Within HSE06, Ga3RuMg3Ge2 (P-62m) is found to have a formation energy from the elements of -0.25 eV per atom. Within r2SCAN, Al2Cr3Ti (P4/mmm) (remark: doubtful) is found to have a formation energy from the elements of -0.10 eV per atom. Within N12, Ag3AuInSn (P3m1) is found to have a formation energy from the elements of -0.04 eV per atom. AuZr2Hf (P4/mmm) was studied in HSE06, where its formation energy from the elements equals -0.31 eV per atom. Within r2SCAN+SOC, Ga2AsBi (I-42d) (remark: doubtful: it includes the strain energy of another functional's geometry) is found to have a formation energy from the elements of -0.19 eV per atom. Within r2SCAN, Al2BaSe4 (Ama2) is found to have a formation energy from the elements of -1.44 eV per atom. Within r2SCAN+rVV10, Rh2ZrHfAs2 (P-4m2) is found to have a formation energy from the elements of -1.11 eV per atom. Within HSE06, NaK3N4F2 (Cm) is found to have a formation energy from the elements of -1.03 eV per atom. Within PBEsol, Ga4AsSb3 (I-42m) is found to have a formation energy from the elements of -0.16 eV per atom. Within rVV10, SnMoS2Se2 (Pm) is found to have a formation energy from the elements of -0.42 eV per atom. BiIn2SbSe4Te2 (Cm) was studied in rVV10, where its formation energy from the elements equals -0.34 eV per atom. Within optB86b-vdW, ZrPd2Sn (P63/mmc) is found to have a formation energy from the elements of -0.72 eV per atom. Al3BP3Sb (Amm2) was studied in AM05 (remark: doubtful: it includes the strain energy of another functional's geometry), where its formation energy from the elements equals -0.24 eV per atom. Within PBEsol+D3(BJ)-ATM, RbTaF6 (Fm-3m) is found to have a formation energy from the elements of -3.23 eV per atom. Within optB88-vdW, Sc6CuP2 (P-62m) (remark: doubtful) is found to have a formation energy from the elements of -0.77 eV per atom. Sn2NbTa2 (P4/mbm) was studied in LDA (remark: doubtful: it includes the strain energy of another functional's geometry), where its formation energy from the elements equals 0.23 eV per atom.